Computed values

With DFT-PBEsol, we obtain for Cr2 Pd1 Te6 (P-31m, no. 162) (under an applied pressure of 8 GPa) a net magnetization of 0.54 μ_B/atom. With PBEsol+D3(BJ), we obtain for C4H5BrClN3 (P-1, no. 2) (remark: doubtful) a hole eff. mass (directional harmonic avg.) of 1.769 m_0.